## polar orthorhombic (Pca21) HfO2 with Y on 12.5% of the cation sites and Nb on 12.5% of the cation sites, stress-free, one quasi-random Hf24Y4Nb4O64 cell
DFT-LDA results
mean static k value at fixed strain: 23.4
static k value along the long a-axis at fixed strain: 20.9
κ along b (static, fixed strain): 25.9
clamped static relative permittivity along the polar axis c: 23.3

## polar orthorhombic (Pca21) HfO2 with Nd on 18.8% of the cation sites and compensating vacancies on 4.69% of the O sites, fully relaxed, single Hf26Nd6O61 SQS
HSE06 hybrid DFT results
remark: the polar phase is strongly distorted
mean static k value at fixed strain: 23.2
static k value along the long a-axis at fixed strain: 21.4
κ along b (static, fixed strain): 23.8
clamped static relative permittivity along the polar axis c: 24.4

## polar orthorhombic (Pca21) Hf0.5Zr0.5O2 with Bi on 12.5% of the cation sites and compensating vacancies on 3.12% of the O sites, fully relaxed, single Hf14Zr14Bi4O62 SQS
r²SCAN+rVV10 results
mean static k value at fixed strain: 26.0
static k value along the long a-axis at fixed strain: 22.4
κ along b (static, fixed strain): 26.6
clamped static relative permittivity along the polar axis c: 29.0

## perovskite SrHfO3 with 1 substitutional Al_Hf and 1 interstitial H in 8 formula units, 0 K clamped monodomain response, lowest-energy atomic arrangement found, zero-stress geometry in P1, axes apc ≤ bpc ≤ cpc
DFT (PBEsol) results
remark: the same calculation in r2SCAN+rVV10 missed its lab check; the cell is polar, so this may be a frozen ferroelectric's response
directionally averaged static relative permittivity εr: 32.3
a-axis static dielectric constant: 30.7
static dielectric constant along b: 32.3
static dielectric constant along c: 33.9

## monoclinic (P21/c) HfO2 supercell with 12.5 Y atoms per 100 cation sites and 3.12 compensating vacancies per 100 O sites, with the dopants filling consecutive cation planes stacked along [001] of the polar phase, variable-cell relaxation to zero stress, Hf28Y4O62 supercell
DFT-LDA results
mean static k value at fixed strain: 18.3
lowest principal low-frequency permittivity at constant strain, electronic plus ionic: 15.8
intermediate principal clamped static permittivity ε^S: 18.5
largest principal static relative permittivity ε^S: 20.7

## polar orthorhombic (Pca21) Hf0.5Zr0.5O2 with Ce on 6.25% of the cation sites, (001) film at +2% biaxial strain, one quasi-random Hf15Zr15Ce2O64 cell
r²SCAN+rVV10 results
remark: not checked against measurements
mean static k value at fixed strain: 26.6
out-of-plane static relative permittivity of the film, strain-clamped: 27.5
mean high-frequency relative permittivity: 5.03
static k value along the long a-axis at fixed strain: 22.2
κ along b (static, fixed strain): 30.0
clamped static relative permittivity along the polar axis c: 27.5

## polar orthorhombic (Pca21) HfO2 with Sr on 3.12% of the cation sites and compensating vacancies on 1.56% of the O sites, (001) film, -1% biaxial strain, one Hf31SrO63 SQS
r2SCAN meta-GGA results
remark: not checked against measurements
mean static k value at fixed strain: 20.8
out-of-plane static relative permittivity of the film, strain-clamped: 22.0
mean high-frequency relative permittivity: 4.66
static k value along the long a-axis at fixed strain: 18.7
κ along b (static, fixed strain): 21.7
clamped static relative permittivity along the polar axis c: 22.0

## P21/c ZrO2 with 18.8% of the cations replaced by Fe, charge-balanced by O vacancies at 4.69% site concentration, fully relaxed, single Zr26Fe6O61 SQS
r2SCAN meta-GGA results
remark: an electronic state is unsure
mean static k value at fixed strain: 20.2
lowest principal low-frequency permittivity at constant strain, electronic plus ionic: 17.6
intermediate principal clamped static permittivity ε^S: 21.4
largest principal static relative permittivity ε^S: 21.8

## anatase TiO2 with 1 Bi for Ti and 1 F for O in 8 formula units, lowest arrangement found, stress-free, space group Cm, the ideal anatase cell's axes a ≤ b, single domain at 0 K and fixed strain
DFT-LDA results
remark: the same calculation in r2SCAN+rVV10 missed its lab check; functionals give different space groups; the cell is polar, so this may be a frozen ferroelectric's response
directionally averaged static relative permittivity εr: 50.7
a-axis static dielectric constant: 35.2
static dielectric constant along b: 90.2
static dielectric constant along c: 26.8

## rutile TiO2, (001) film strained 50% of the way to the lattice of IrO2, space group P42/mnm, the ideal rutile cell's axes a ≤ b, single domain at 0 K and fixed strain
r²SCAN+rVV10 with PBEsol's Born charges and ε∞ results
remark: this method missed its lab check; functionals disagree over twofold along one direction; undoped rutile TiO2 comes out much too soft
directionally averaged static relative permittivity εr: 228
zero-frequency dielectric constant for E ⊥ film plane: 305
a-axis static dielectric constant: 189
static dielectric constant along b: 189
static dielectric constant along c: 305

## P21/c ZrO2 with 6.25% of the cations replaced by Y, charge-balanced by O vacancies at 1.56% site concentration, coherent with the (001) plane of the polar phase at -3% biaxial strain, in its own most stable orientation, one SQS supercell (Zr30Y2O63)
DFT (PBEsol) results
remark: not checked against measurements
mean static k value at fixed strain: 19.0
static εzz at fixed strain, z along the film normal, the long axis along z and the twofold axis normal to z: 16.5
mean high-frequency relative permittivity: 5.24
lowest principal low-frequency permittivity at constant strain, electronic plus ionic: 16.3
intermediate principal clamped static permittivity ε^S: 19.6
largest principal static relative permittivity ε^S: 21.0

## rocksalt MgO with 4 Mg replaced by Sr in a supercell of 16 formula units, single-domain crystal at 0 K modeled by one zero-stress SQS, strain held fixed, space group P1, pseudocubic lattice constants a ≤ b ≤ c
r²SCAN+rVV10 with PBEsol's Born charges and ε∞ results
remark: this method missed its lab check; the cell is polar, so this may be a frozen ferroelectric's response; r2SCAN+rVV10 misses the rise in permittivity seen in real (Be,Mg)O films
directionally averaged static relative permittivity εr: 35.2
a-axis static dielectric constant: 37.3
static dielectric constant along b: 28.9
static dielectric constant along c: 39.5

## TiO2/SiO2 superlattice (rutile phase, (101) stacking), 1 and 1 cation planes in turn, stress-free, space group P21, the ideal rutile cell's axes, single domain at 0 K and fixed strain
DFT-LDA results
remark: the same calculation in r2SCAN+rVV10 missed its lab check; the cell is polar, so this may be a frozen ferroelectric's response; undoped rutile TiO2 comes out much too soft
directionally averaged static relative permittivity εr: 52.2
static permittivity ε⊥ perpendicular to the layers: 34.2
a-axis static dielectric constant: 64.5
static dielectric constant along b: 62.9
static dielectric constant along c: 29.2

## polar orthorhombic (Pca2_1) Hf0.5Zr0.5O2, Gd on 12.5% of cation sites, Ti on 6.25% of cation sites, compensating O vacancies on 3.12% of O sites, fully relaxed, single Hf13Zr13Gd4Ti2O62 SQS
HSE06 hybrid DFT results
remark: the polar phase is strongly distorted
mean static k value at fixed strain: 24.8
static k value along the long a-axis at fixed strain: 21.3
κ along b (static, fixed strain): 25.7
clamped static relative permittivity along the polar axis c: 27.3

## polar orthorhombic (Pca21) HfO2 with Ca on 6.25% of the cation sites and compensating vacancies on 3.12% of the O sites, stress-free, one quasi-random Hf30Ca2O62 cell
DFT-LDA results
mean static k value at fixed strain: 20.9
static k value along the long a-axis at fixed strain: 18.8
κ along b (static, fixed strain): 21.9
clamped static relative permittivity along the polar axis c: 21.8

## P21/c Hf0.5Zr0.5O2 with 6.25% of the cations replaced by Al, charge-balanced by O vacancies at 1.56% site concentration, coherent with the (001) plane of the polar phase at -1% biaxial strain, in its own most stable orientation, one SQS supercell (Hf15Zr15Al2O63)
DFT (PBEsol) results
remark: not checked against measurements
mean static k value at fixed strain: 18.7
static εzz at fixed strain, z along the film normal, the long axis along z and the twofold axis normal to z: 16.1
mean high-frequency relative permittivity: 5.04
lowest principal low-frequency permittivity at constant strain, electronic plus ionic: 15.7
intermediate principal clamped static permittivity ε^S: 19.8
largest principal static relative permittivity ε^S: 20.6

## TiO2 in the rutile structure with Sn occupying 4 of the Ti sites in 8 formula units, one quasi-random Cm cell relaxed to zero stress and then held at fixed strain, undistorted rutile axes a ≤ b, single domain at 0 K
DFT-LDA results
remark: the same calculation in r2SCAN+rVV10 missed its lab check; the cell is polar, so this may be a frozen ferroelectric's response; undoped rutile TiO2 comes out much too soft
directionally averaged static relative permittivity εr: 43.3
a-axis static dielectric constant: 44.0
static dielectric constant along b: 44.0
static dielectric constant along c: 41.8

## TiO2/GeO2 superlattice (rutile phase, (100) stacking), 2 and 2 cation planes in turn, stress-free, space group Pmn21, the ideal rutile cell's axes, single domain at 0 K and fixed strain
r²SCAN+rVV10 with PBEsol's Born charges and ε∞ results
remark: this method missed its lab check; undoped rutile TiO2 comes out much too soft
directionally averaged static relative permittivity εr: 51.2
static permittivity ε⊥ perpendicular to the layers: 25.8
a-axis static dielectric constant: 25.8
static dielectric constant along b: 31.3
static dielectric constant along c: 96.5

## rutile-phase TiO2 containing 2 Y in place of Ti and 1 vacant O site per 8 formula units, most stable configuration found, (101)-oriented film coherently strained on SnO2, P1 symmetry, axes of the ideal rutile cell, monodomain, 0 K, fixed strain
DFT (PBEsol) results
remark: the same calculation in r2SCAN+rVV10 missed its lab check; undoped rutile TiO2 comes out much too soft
directionally averaged static relative permittivity εr: 36.4
zero-frequency dielectric constant for E ⊥ film plane: 40.3
a-axis static dielectric constant: 32.2
static dielectric constant along b: 32.1
static dielectric constant along c: 44.9

## lutetium and tantalum co-doped Hf0.5Zr0.5O2, monoclinic P21/c polymorph, 6.25% and 6.25% of cation sites respectively, fully relaxed, single Hf14Zr14Lu2Ta2O64 SQS
HSE06 hybrid DFT results
mean static k value at fixed strain: 18.5
lowest principal low-frequency permittivity at constant strain, electronic plus ionic: 15.4
intermediate principal clamped static permittivity ε^S: 19.1
largest principal static relative permittivity ε^S: 20.9

## (Ga, Ta) co-doped rutile TiO2 with 1 Ga and 1 Ta on Ti sites in 16 formula units, lowest arrangement found, stress-free, space group Fmmm, the ideal rutile cell's axes a ≤ b, single domain at 0 K and fixed strain
r²SCAN+rVV10 with PBEsol's Born charges and ε∞ results
remark: this method missed its lab check; functionals disagree over twofold along one direction; undoped rutile TiO2 comes out much too soft
directionally averaged static relative permittivity εr: 299
a-axis static dielectric constant: 292
static dielectric constant along b: 292
static dielectric constant along c: 314

## TiO2 in the rutile structure with Hf occupying 2 of the Ti sites in 8 formula units, one quasi-random cell, stress-free, space group P1, the ideal rutile cell's axes a ≤ b, single domain at 0 K and fixed strain
DFT (PBEsol) results
remark: the same calculation in r2SCAN+rVV10 missed its lab check; the cell is polar, so this may be a frozen ferroelectric's response; undoped rutile TiO2 comes out much too soft
directionally averaged static relative permittivity εr: 89.2
a-axis static dielectric constant: 78.3
static dielectric constant along b: 88.6
static dielectric constant along c: 101

## polar orthorhombic (Pca21) Hf0.5Zr0.5O2 with Ca on 6.25% of the cation sites and compensating vacancies on 3.12% of the O sites, (111) film, -2% biaxial strain, one Hf15Zr15Ca2O62 SQS
r2SCAN meta-GGA results
remark: not checked against measurements
mean static k value at fixed strain: 23.3
out-of-plane static relative permittivity of the film, strain-clamped: 25.5
mean high-frequency relative permittivity: 4.74
static k value along the long a-axis at fixed strain: 19.9
κ along b (static, fixed strain): 22.7
clamped static relative permittivity along the polar axis c: 27.2

## polar orthorhombic (Pca21) Hf0.5Zr0.5O2 with Sc on 12.5% of the cation sites and compensating vacancies on 3.12% of the O sites, (001) film, -2% biaxial strain, one Hf14Zr14Sc4O62 SQS
r²SCAN+rVV10 results
remark: not checked against measurements; the polar phase is strongly distorted
mean static k value at fixed strain: 27.3
out-of-plane static relative permittivity of the film, strain-clamped: 37.7
mean high-frequency relative permittivity: 4.83
static k value along the long a-axis at fixed strain: 20.3
κ along b (static, fixed strain): 23.8
clamped static relative permittivity along the polar axis c: 37.7

## tetragonal (P42/nmc) Hf0.5Zr0.5O2 with Nb on 12.5% of the cation sites and N on 6.25% of the anion sites, stress-free, one quasi-random Hf14Zr14Nb4O60N4 cell
r²SCAN+rVV10 results
remark: this method missed its lab check
mean static k value at fixed strain: 59.0
lowest principal low-frequency permittivity at constant strain, electronic plus ionic: 19.1
intermediate principal clamped static permittivity ε^S: 72.7
largest principal static relative permittivity ε^S: 85.2

## anatase TiO2 with 2 In for Ti and 2 F for O in 8 formula units, lowest arrangement found, stress-free, space group P-421m, the ideal anatase cell's axes a ≤ b, single domain at 0 K and fixed strain
r²SCAN+rVV10 with PBEsol's Born charges and ε∞ results
remark: this method missed its lab check
directionally averaged static relative permittivity εr: 39.6
a-axis static dielectric constant: 48.0
static dielectric constant along b: 48.0
static dielectric constant along c: 22.8

## Ce-substituted HfO2 with the tetragonal P42/nmc structure and an Ce cation fraction of 6.25%, coherent with the (111) plane of the polar phase at +2% biaxial strain, in its own most stable orientation, one SQS supercell (Hf30Ce2O64)
DFT-LDA results
remark: the same calculation in r2SCAN+rVV10 missed its lab check; the tetragonal cell is distorted, and is tetragonal only on average
mean static k value at fixed strain: 26.1
out-of-plane static dielectric constant (constant strain, fourfold axis ~55° from the surface normal): 24.8
lowest principal low-frequency permittivity at constant strain, electronic plus ionic: 20.4
intermediate principal clamped static permittivity ε^S: 27.8
largest principal static relative permittivity ε^S: 30.1

## perovskite phase of CaTiO3, 0% biaxial strain in the (001) film plane, Pnma symmetry, pseudocubic axes a ≤ b, one domain, cell shape and volume fixed, 0 K
r²SCAN+rVV10 with PBEsol's Born charges and ε∞ results
remark: this method missed its lab check; functionals disagree over twofold along one direction; r2SCAN+rVV10 overestimates undoped CaTiO3's permittivity
directionally averaged static relative permittivity εr: 441
zero-frequency dielectric constant for E ⊥ film plane: 510
a-axis static dielectric constant: 382
static dielectric constant along b: 431
static dielectric constant along c: 510

## rutile TiO2 with 2 Pb for Ti and 2 O vacancies in 8 formula units, lowest arrangement found, stress-free, space group Cm, the ideal rutile cell's axes a ≤ b, single domain at 0 K and fixed strain
DFT (PBEsol) results
remark: the same calculation in r2SCAN+rVV10 missed its lab check; the rutile cell is probably only metastable; the rutile cell is partly reconstructed; the cell is polar, so this may be a frozen ferroelectric's response; undoped rutile TiO2 comes out much too soft
directionally averaged static relative permittivity εr: 56.0
a-axis static dielectric constant: 63.4
static dielectric constant along b: 63.4
static dielectric constant along c: 41.4

## tetragonal (P42/nmc) ZrO2 with Si on 18.8% of the cation sites, stress-free, one quasi-random Zr26Si6O64 cell
r²SCAN+rVV10 results
remark: this method missed its lab check; the tetragonal cell is distorted, and is tetragonal only on average
mean static k value at fixed strain: 25.3
lowest principal low-frequency permittivity at constant strain, electronic plus ionic: 19.5
intermediate principal clamped static permittivity ε^S: 24.2
largest principal static relative permittivity ε^S: 32.1

## polar orthorhombic (Pca21) HfO2 with Ce on 12.5% of the cation sites, with the dopants clustered on neighbouring sites, stress-free, Hf28Ce4O64 cell
DFT-LDA results
mean static k value at fixed strain: 23.9
static k value along the long a-axis at fixed strain: 21.1
κ along b (static, fixed strain): 25.9
clamped static relative permittivity along the polar axis c: 24.8

## monoclinic (P21/c) Hf0.5Zr0.5O2 with Al on 6.25% of the cation sites and W on 3.12% of the cation sites, stress-free, one quasi-random Zr15Hf14Al2WO64 cell
HSE06 hybrid DFT results
mean static k value at fixed strain: 18.7
lowest principal low-frequency permittivity at constant strain, electronic plus ionic: 15.7
intermediate principal clamped static permittivity ε^S: 19.2
largest principal static relative permittivity ε^S: 21.2